Simulation summary

r2SCAN+rVV10 with HSE06 band edges gives the cubic zinc sulfide (110)/orthorhombic strontium metavanadate (101) interface a valence band offset of ZnS with respect to SrV2O6 of 2.41 eV and a conduction band offset of ZnS with respect to SrV2O6 of 1.61 eV.
r2SCAN+rVV10 with HSE06 band edges gives the tetragonal AlGaAs2(100) [zincblende (110)]/tetragonal K2HgO2(001) interface a valence band offset of AlGaAs2 with respect to K2HgO2 of -0.634 eV and a conduction band offset of AlGaAs2 with respect to K2HgO2 of -2.17 eV.
r2SCAN+rVV10 gives platinum(001) deposited on Si-ended X1 oxyorthosilicate-type lanthanum oxyorthosilicate (010) (remark: this method failed a lab check: a work of adhesion's change between two substrates) an ideal work of separation (W_sep) of 1.07 J/m^2, an effective work of adhesion min(W_sep, 2γ_metal) of 1.07 J/m^2 and a contact angle θ of 125 degrees.
r2SCAN+rVV10 with HSE06 band edges predicts that Pm-3m KZnF3(110) on P-4m2 CdZnTe2(100) [zincblende (110)], fit 2 has a valence band offset of KZnF3 with respect to CdZnTe2 of -3.50 eV and a conduction band offset of KZnF3 with respect to CdZnTe2 of 1.34 eV.
r2SCAN+rVV10 predicts that orthorhombic cobalt monoboride (110) grown on cubic tantalum nitride (100), fit 2 has a separation work of 3.62 J/m^2, a shortest interatomic distance across the interface of 1.55 angstrom and a ΔΦ (CoB relative to TaN) of 2.12 eV.
r2SCAN+rVV10 with HSE06 band edges gives α-Al(111) on β-Mg2V2O7(010) (remark: this method failed a lab check: a barrier's change between two metals on one substrate) a Φ_Bn of 0.519 eV and a Φ_Bp of 3.70 eV.
r2SCAN+rVV10 gives stannite Cu2CdSnTe4(001) grown on rhombohedral germanium telluride (11-20) a separation work of 0.405 J/m^2, a shortest interatomic distance across the interface of 2.59 angstrom and an interface dipole barrier of 0.217 eV.
r2SCAN+rVV10 predicts that cubic nickel monoaluminide (110) grown on monoclinic hafnium oxide (10-1) has a shortest interatomic distance across the interface of 1.81 angstrom and an interface dipole barrier of 1.14 eV.
r2SCAN+rVV10 predicts that gold(111) deposited on fluorite-type barium fluoride (110) (remark: this method failed a lab check: a work of adhesion's change between two substrates) has an ideal work of separation (W_sep) of 0.400 J/m^2, an effective work of adhesion min(W_sep, 2γ_metal) of 0.397 J/m^2 and a contact angle θ of 133 degrees.
r2SCAN+rVV10 with HSE06 band edges predicts that bcc potassium(100) on orthorhombic germanium difluoride (100) (remark: this method failed a lab check: a barrier's change between two metals on one substrate) has a Φ_Bn of 1.08 eV and a Φ_Bp of 4.06 eV.
r2SCAN+rVV10 gives trigonal silicon nitride (10-10) grown on orthorhombic rhodium(III) oxide (100) a separation work of 2.06 J/m^2, a shortest interatomic distance across the interface of 1.66 angstrom and an interface dipole barrier of 1.24 eV.
r2SCAN+rVV10 gives monolayer WSSe (Se side down) on Ti3C2Cl2 a work of separation without relaxation of 0.289 J/m^2, an out-of-plane spacing between the 2D layer and the electrode of 3.37 angstrom, a WF of the contact of 4.54 eV and a vacuum level shift on adding the 2D layer of 0.800 eV.